With HSE06 + Boltzmann transport with a constant mean free path, we obtain for hexagonal Bi2 Ga1 La1 (P6/mmm, hexagonal) (r2SCAN-relaxed structure) (remark: the same calculation in r2SCAN missed its lab check; without dispersion, so weakly bound layers or chains may lie too far apart; a component's sign depends on the scattering that is assumed; so anisotropic that a polycrystal's value can lie far from the mean) an ordinary weak-field Hall coefficient at 295 K (negative if electron-like) (field along a) of 1.55 ×10⁻¹⁰ m³/C, an ordinary weak-field Hall coefficient at 295 K (negative if electron-like) (field along c) of 27.9 ×10⁻¹⁰ m³/C and an ordinary weak-field Hall coefficient at 295 K (negative if electron-like) (averaged over directions) of 10.3 ×10⁻¹⁰ m³/C.

Calculations on half-Heusler magnesium silver antimonide (r2SCAN-relaxed structure) with r2SCAN + Boltzmann transport with a constant relaxation time (remark: this method missed its lab check on Hall coefficients for a constant mean free path; without dispersion, so weakly bound layers or chains may lie too far apart; the mean Hall coefficient's sign depends on the scattering that is assumed) yield an ordinary weak-field Hall coefficient at 295 K (negative if electron-like) of -1.55 ×10⁻¹⁰ m³/C.

With r2SCAN + Boltzmann transport with a constant mean free path, we obtain for Pt5ZnP (P4/mmm) (r2SCAN structure) (remark: this method missed its lab check) an ordinary weak-field Hall coefficient at 295 K (negative if electron-like) (field along a) of 5.34 ×10⁻¹⁰ m³/C, an ordinary weak-field Hall coefficient at 295 K (negative if electron-like) (field along c) of 1.85 ×10⁻¹⁰ m³/C and an ordinary weak-field Hall coefficient at 295 K (negative if electron-like) (averaged over directions) of 4.18 ×10⁻¹⁰ m³/C.

Calculations on cubic As6 Ir7 Mg4 (Im-3m, cubic) (r2SCAN-relaxed structure) with HSE06 + Boltzmann transport with a constant mean free path (remark: the same calculation in r2SCAN missed its lab check) yield an ordinary weak-field Hall coefficient at 295 K (negative if electron-like) of 6.42 ×10⁻¹⁰ m³/C.

Calculations on hexagonal La1 Ni1 Sb1 (P63/mmc, hexagonal) (r2SCAN-relaxed structure) with PBEsol + Boltzmann transport with a constant relaxation time (remark: the same calculation in r2SCAN missed its lab check on Hall coefficients for a constant mean free path; the mean Hall coefficient's sign depends on the scattering that is assumed; so anisotropic that a polycrystal's value can lie far from the mean) yield an ordinary weak-field Hall coefficient at 295 K (negative if electron-like) (field along a) of 11.4 ×10⁻¹⁰ m³/C, an ordinary weak-field Hall coefficient at 295 K (negative if electron-like) (field along c) of 17.6 ×10⁻¹⁰ m³/C and an ordinary weak-field Hall coefficient at 295 K (negative if electron-like) (averaged over directions) of 13.5 ×10⁻¹⁰ m³/C.

With r2SCAN + Boltzmann transport with a constant mean free path, we obtain for tetragonal Cu2 S2 Tl1 (I4/mmm, tetragonal) (r2SCAN-relaxed structure) (remark: this method missed its lab check; so anisotropic that a polycrystal's value can lie far from the mean) an ordinary weak-field Hall coefficient at 295 K (negative if electron-like) (field along a) of 3.72 ×10⁻¹⁰ m³/C, an ordinary weak-field Hall coefficient at 295 K (negative if electron-like) (field along c) of 4.34 ×10⁻¹⁰ m³/C and an ordinary weak-field Hall coefficient at 295 K (negative if electron-like) (averaged over directions) of 3.93 ×10⁻¹⁰ m³/C.

With PBEsol + Boltzmann transport with a constant relaxation time, we obtain for SrRu4Sb12 (Im-3) (r2SCAN structure) (remark: the same calculation in r2SCAN missed its lab check on Hall coefficients for a constant mean free path; may not be converged) an ordinary weak-field Hall coefficient at 295 K (negative if electron-like) of 1.73 ×10⁻¹⁰ m³/C.

Calculations on BaCu2Sb2 (P4/nmm) (r2SCAN structure) with LAK + Boltzmann transport with a constant relaxation time (remark: the same calculation in r2SCAN missed its lab check on Hall coefficients for a constant mean free path; so anisotropic that a polycrystal's value can lie far from the mean) yield an ordinary weak-field Hall coefficient at 295 K (negative if electron-like) (field along a) of 5.94 ×10⁻¹⁰ m³/C, an ordinary weak-field Hall coefficient at 295 K (negative if electron-like) (field along c) of 1.67 ×10⁻¹⁰ m³/C and an ordinary weak-field Hall coefficient at 295 K (negative if electron-like) (averaged over directions) of 4.52 ×10⁻¹⁰ m³/C.

Calculations on Ca5Au3 (I4/mcm) (r2SCAN structure) with HSE06 + Boltzmann transport with a constant mean free path (remark: the same calculation in r2SCAN missed its lab check; a component's sign depends on the scattering that is assumed) yield an ordinary weak-field Hall coefficient at 295 K (negative if electron-like) (field along a) of -9.95 ×10⁻¹⁰ m³/C, an ordinary weak-field Hall coefficient at 295 K (negative if electron-like) (field along c) of 0.978 ×10⁻¹⁰ m³/C and an ordinary weak-field Hall coefficient at 295 K (negative if electron-like) (averaged over directions) of -6.31 ×10⁻¹⁰ m³/C.

Calculations on L21 LuAu2In (r2SCAN-relaxed structure) with r2SCAN with spin–orbit coupling + Boltzmann transport with a constant relaxation time (remark: the same calculation in r2SCAN missed its lab check on Hall coefficients for a constant mean free path; the mean Hall coefficient's sign depends on the scattering that is assumed) yield an ordinary weak-field Hall coefficient at 295 K (negative if electron-like) of -0.989 ×10⁻¹⁰ m³/C.

Calculations on L21 Ni2HfAl (r2SCAN-relaxed structure) with PBEsol + Boltzmann transport with a constant relaxation time (remark: the same calculation in r2SCAN missed its lab check on Hall coefficients for a constant mean free path; the mean Hall coefficient's sign depends on the scattering that is assumed) yield an ordinary weak-field Hall coefficient at 295 K (negative if electron-like) of 0.167 ×10⁻¹⁰ m³/C.

Calculations on orthorhombic Cu1 Hf1 Si1 (Pnma, orthorhombic) (r2SCAN cell and atomic positions, with c > a > b) with PBEsol + Boltzmann transport with a constant mean free path (remark: the same calculation in r2SCAN missed its lab check) yield an ordinary weak-field Hall coefficient at 295 K (negative if electron-like) (field along a) of 2.92 ×10⁻¹⁰ m³/C, an ordinary weak-field Hall coefficient at 295 K (negative if electron-like) (field along b) of 3.60 ×10⁻¹⁰ m³/C, an ordinary weak-field Hall coefficient at 295 K (negative if electron-like) (field along c) of 1.48 ×10⁻¹⁰ m³/C and an ordinary weak-field Hall coefficient at 295 K (negative if electron-like) (averaged over directions) of 2.67 ×10⁻¹⁰ m³/C.

With RPBE + Boltzmann transport with electron-phonon scattering, we obtain for hexagonal Ag2 Ba1 (P6/mmm, hexagonal) (remark: the same calculation in r2SCAN missed its lab check on Hall coefficients for a constant mean free path) an ordinary weak-field Hall coefficient at 295 K (negative if electron-like) (field along a) of -6.60 ×10⁻¹⁰ m³/C, an ordinary weak-field Hall coefficient at 295 K (negative if electron-like) (field along c) of -7.74 ×10⁻¹⁰ m³/C, an ordinary weak-field Hall coefficient at 295 K (negative if electron-like) (averaged over directions) of -6.98 ×10⁻¹⁰ m³/C and a phonon-limited Hall mobility at 295 K (from the means over directions) of 47 cm²/(V s).

Calculations on cubic Li2 Mg1 Tl1 (Fm-3m, cubic) with RPBE + Boltzmann transport with electron-phonon scattering (remark: the same calculation in r2SCAN missed its lab check on Hall coefficients for a constant mean free path) yield an ordinary weak-field Hall coefficient at 295 K (negative if electron-like) of 0.623 ×10⁻¹⁰ m³/C and a phonon-limited Hall mobility at 295 K of 4.8 cm²/(V s).

Calculations on tetragonal P1 Pd5 Sn1 (P4/mmm, tetragonal) (r2SCAN-relaxed structure) with r2SCAN with spin–orbit coupling + Boltzmann transport with a constant mean free path (remark: the same calculation in r2SCAN missed its lab check; the mean Hall coefficient's sign depends on the scattering that is assumed) yield an ordinary weak-field Hall coefficient at 295 K (negative if electron-like) (field along a) of -0.624 ×10⁻¹⁰ m³/C, an ordinary weak-field Hall coefficient at 295 K (negative if electron-like) (field along c) of -3.08 ×10⁻¹⁰ m³/C and an ordinary weak-field Hall coefficient at 295 K (negative if electron-like) (averaged over directions) of -1.44 ×10⁻¹⁰ m³/C.

With HSE06 + Boltzmann transport with a constant relaxation time, we obtain for hcp lead (P63/mmc, hexagonal) (r2SCAN-relaxed structure) (remark: the same calculation in r2SCAN missed its lab check on Hall coefficients for a constant mean free path; a component's sign depends on the scattering that is assumed) an ordinary weak-field Hall coefficient at 295 K (negative if electron-like) (field along a) of -0.179 ×10⁻¹⁰ m³/C, an ordinary weak-field Hall coefficient at 295 K (negative if electron-like) (field along c) of 0.143 ×10⁻¹⁰ m³/C and an ordinary weak-field Hall coefficient at 295 K (negative if electron-like) (averaged over directions) of -0.072 ×10⁻¹⁰ m³/C.

With r2SCAN with spin–orbit coupling + Boltzmann transport with a constant relaxation time, we obtain for Ba3Cd2Sb4 (C2/m) (r2SCAN structure, axes b < c < a) (remark: the same calculation in r2SCAN missed its lab check on Hall coefficients for a constant mean free path; without dispersion, so weakly bound layers or chains may lie too far apart; its Fermi surface is small, so slight doping could change this greatly; so anisotropic that a polycrystal's value can lie far from the mean) an ordinary weak-field Hall coefficient at 295 K (negative if electron-like) (averaged over directions) of 74.5 ×10⁻¹⁰ m³/C.

With r2SCAN with spin–orbit coupling + Boltzmann transport with a constant mean free path, we obtain for tetragonal Ba1 Ge3 Rh1 (I4mm, tetragonal) (r2SCAN-relaxed structure) (remark: the same calculation in r2SCAN missed its lab check; a component's sign depends on the scattering that is assumed) an ordinary weak-field Hall coefficient at 295 K (negative if electron-like) (field along a) of -0.725 ×10⁻¹⁰ m³/C, an ordinary weak-field Hall coefficient at 295 K (negative if electron-like) (field along c) of 2.72 ×10⁻¹⁰ m³/C and an ordinary weak-field Hall coefficient at 295 K (negative if electron-like) (averaged over directions) of 0.422 ×10⁻¹⁰ m³/C.

Calculations on tetragonal Li1 Pd2 Tl1 (I4/mmm, tetragonal) (r2SCAN-relaxed structure) with r2SCAN + Boltzmann transport with a constant mean free path (remark: this method missed its lab check; the mean Hall coefficient's sign depends on the scattering that is assumed; the bands' parts of the mean Hall coefficient nearly cancel, so unequal scattering could change even its sign; so anisotropic that a polycrystal's value can lie far from the mean) yield an ordinary weak-field Hall coefficient at 295 K (negative if electron-like) (field along a) of -0.873 ×10⁻¹⁰ m³/C, an ordinary weak-field Hall coefficient at 295 K (negative if electron-like) (field along c) of 1.81 ×10⁻¹⁰ m³/C and an ordinary weak-field Hall coefficient at 295 K (negative if electron-like) (averaged over directions) of 0.022 ×10⁻¹⁰ m³/C.

With PBEsol + Boltzmann transport with a constant mean free path, we obtain for SrGa2H2 (P-3m1) (r2SCAN structure) (remark: the same calculation in r2SCAN missed its lab check; the mean Hall coefficient's sign depends on the scattering that is assumed) an ordinary weak-field Hall coefficient at 295 K (negative if electron-like) (field along a) of -66.6 ×10⁻¹⁰ m³/C, an ordinary weak-field Hall coefficient at 295 K (negative if electron-like) (field along c) of 39.1 ×10⁻¹⁰ m³/C and an ordinary weak-field Hall coefficient at 295 K (negative if electron-like) (averaged over directions) of -31.4 ×10⁻¹⁰ m³/C.

With LAK + Boltzmann transport with a constant mean free path, we obtain for tetragonal Ba1 Pd2 Sb2 (I4/mmm, tetragonal) (r2SCAN-relaxed structure) (remark: the same calculation in r2SCAN missed its lab check; without dispersion, so weakly bound layers or chains may lie too far apart) an ordinary weak-field Hall coefficient at 295 K (negative if electron-like) (field along a) of 0.977 ×10⁻¹⁰ m³/C, an ordinary weak-field Hall coefficient at 295 K (negative if electron-like) (field along c) of -0.689 ×10⁻¹⁰ m³/C and an ordinary weak-field Hall coefficient at 295 K (negative if electron-like) (averaged over directions) of 0.421 ×10⁻¹⁰ m³/C.

With LAK + Boltzmann transport with a constant mean free path, we obtain for orthorhombic Pd1 Si1 Zr1 (Pnma, orthorhombic) (r2SCAN cell and atomic positions, with c > a > b) (remark: the same calculation in r2SCAN missed its lab check; its Fermi surface is small, so slight doping could change this greatly) an ordinary weak-field Hall coefficient at 295 K (negative if electron-like) (field along a) of -181 ×10⁻¹⁰ m³/C, an ordinary weak-field Hall coefficient at 295 K (negative if electron-like) (field along b) of 83.6 ×10⁻¹⁰ m³/C, an ordinary weak-field Hall coefficient at 295 K (negative if electron-like) (field along c) of 57.4 ×10⁻¹⁰ m³/C and an ordinary weak-field Hall coefficient at 295 K (negative if electron-like) (averaged over directions) of -13.4 ×10⁻¹⁰ m³/C.

With PBEsol + Boltzmann transport with a constant mean free path, we obtain for cubic Al1 Ni2 V1 (Fm-3m, cubic) (r2SCAN-relaxed structure) (remark: the same calculation in r2SCAN missed its lab check; the lattice has imaginary phonons at 295 K in one or more functionals) an ordinary weak-field Hall coefficient at 295 K (negative if electron-like) of 1.37 ×10⁻¹⁰ m³/C.

Calculations on beta1-NiZn (P4/mmm) (r2SCAN structure) with HSE06 + Boltzmann transport with a constant mean free path (remark: the same calculation in r2SCAN missed its lab check; so anisotropic that a polycrystal's value can lie far from the mean) yield an ordinary weak-field Hall coefficient at 295 K (negative if electron-like) (field along a) of -0.272 ×10⁻¹⁰ m³/C, an ordinary weak-field Hall coefficient at 295 K (negative if electron-like) (field along c) of 1.43 ×10⁻¹⁰ m³/C and an ordinary weak-field Hall coefficient at 295 K (negative if electron-like) (averaged over directions) of 0.295 ×10⁻¹⁰ m³/C.